WO2 (space group P63/mmc) was studied in rev-vdW-DF2, where its net magnetic moment equals 0.00 μB/atom.
Within r2SCAN, BaCaSn2Sb4 (space group P21/m) is found to have a net magnetic moment of 0.00 μB/atom.
Y2Zn2O5 (space group P-3m1, trigonal) was studied in r2SCAN, where its net magnetic moment equals 0.00 μB/atom.
Within r2SCAN, Ta4Ge (space group C2, monoclinic) is found to have a net magnetic moment of 0.00 μB/atom.
Within r2SCAN, Ca3Co5AlSi6 (space group Pmm2, orthorhombic) (remark: the magnetic order is undecided) is found to have a net magnetic moment of 0.02 μB/atom.
Within r²SCAN+rVV10, RuSF2 (space group P21, monoclinic) (remark: the magnetic order is undecided) is found to have a net magnetic moment of 0.00 μB/atom.
Within r²SCAN+rVV10, Ta2Ni4Ir3Se (space group Cmmm) (remark: the magnetic order is undecided) is found to have a net magnetic moment of 0.02 μB/atom.
Within r2SCAN, CeCuSe2 (space group P21/c, monoclinic) (remark: the magnetic order is undecided) is found to have a net magnetic moment of 0.25 μB/atom.
Within r²SCAN+U, CaAgCoF6 (space group Cc, monoclinic) is found to have a net magnetic moment of 0.00 μB/atom.
Within SCAN, Ba8Se5S2 (space group I4/mmm, tetragonal) is found to have a net magnetic moment of 0.00 μB/atom.
SrIn2ZrN4 (space group P3121) was studied in r2SCAN, where its net magnetic moment equals 0.00 μB/atom.
Within r²SCAN+rVV10, SrAgCuSiSe4 (space group I-4, tetragonal) is found to have a net magnetic moment of 0.00 μB/atom.
Within r2SCAN, Ta4C3 (space group P4122) is found to have a net magnetic moment of 0.00 μB/atom.
MnRu2Se5 (space group C2/m, monoclinic) was studied in r²SCAN+rVV10 (remark: the magnetic order is undecided), where its net magnetic moment equals 0.38 μB/atom.
Within HSE06+D3, In2Ge3Sb2 (space group Pm, monoclinic) is found to have a net magnetic moment of 0.00 μB/atom.
Within r²SCAN+rVV10, Bi3O4 (space group I4/mmm, tetragonal) is found to have a net magnetic moment of 0.00 μB/atom.